* Ba4In4AsP3 (space group #6): DFT-LDA (remark: doubtful: it includes the strain energy of another functional's geometry) enthalpy of mixing ΔH_mix from the Pnma end members BaInP and BaInAs 1.126 meV atom⁻¹